DFT results

Within PBEsol, the (11-20) surface of HgZnTe2 [R3m] (4.4 Å film) is found to have an electron affinity of 3.51 eV.
Within PBE, YIn₂Cu₃O₆ (010) [C2/m, #12] (10.1 Å thick film) is found to have an electron affinity of 3.83 eV.